Simulation summary

r2SCAN meta-GGA gives Ba3GaPu2O9 (P-3m1) a formation energy of -3.03 eV per atom. r2SCAN meta-GGA predicts that AlBaGa₂Ge (Imm2, No. 44) has a permittivity at 633 nm (ε1) of 2.7 and a permittivity at 633 nm (ε2) of 29.